First-principles data

Q: What does r2SCAN-D4/SMD//B3LYP-D4 with no outer waters give for the aqueous conversion of C7H5NO4 (singlet, protonated at carboxyl O ×2) to C7H5NO4 (singlet, protonated at carboxyl O and ring N) (ligand, in any protonation state: dipicolinate) (remark: not checked against measurements)?
A: The Gibbs energy change under standard-state conditions at 25 °C is 8.9 kJ/mol.

Task: estimate the ωB97M-V/SMD//B3LYP-D4 with no outer waters result for the aqueous conversion of [MoOF3(OH)(H2O)]⁻ (distorted octahedral, doublet) to [MoOF3(OH)]⁻ (trigonal bipyramidal, doublet) (water in the balanced reaction taken as liquid) (remark: not checked against measurements).
Answer: Gibbs energy change under standard-state conditions at 25 °C -3.3 kJ/mol